Q: What does HSE06 on r2SCAN geometries give for a Ga atom (bonded to 4 O; 3.79 Å from the defect) at interstitial H (charge -1; as H on metal; nearest metals In at 1.9 Å, In at 1.9 Å, Zn at 2.9 Å, Ga at 3.1 Å and Zn at 3.7 Å) in amorphous InGaZnO4 (cooled at 270 K/ps) (remark: such values missed their lab check; a learned potential made the glass; usually not the lowest form at this charge)?
A: The NQCC C_Q for Ga-71 is 36.9 MHz.